DFT results

| Compound | System | Theory | Remark | Decadic logarithm of the forward rate coefficient in s⁻¹ at 200 °C | Decadic logarithm of the forward rate coefficient in s⁻¹ at 300 °C | Decadic logarithm of the forward rate coefficient in s⁻¹ at 400 °C | log10(reaction probability per collision from the gas) at 300 °C, site blocking by the layer ignored |
|---|---|---|---|---|---|---|---|
| reaction Ru(Me-amd)2(CO)2* → Ru(Me-amd)2(CO)* + CO* on Ru(0001) precovered with 3.8 NH per nm² | 1.59 nm² cell, Me-amd: N,N'-dimethylacetamidinate | harmonic transition-state theory on r2SCAN+rVV10//rev-vdW-DF2 | the same calculation in rev-vdW-DF2 missed its lab check on clean surfaces' barriers; may be too fast, as any rise to the separated fragments isn't counted | 9.7 | 10.3 | 10.8 | 0.0 |